First-principles data

r2SCAN run on As₃Ca₂Pd₃ (Immm) finished: average partial charge on calcium by Bader partitioning = 1.46 e, average partial charge on palladium by Bader partitioning = -0.43 e, average partial charge on arsenic by Bader partitioning = -0.54 e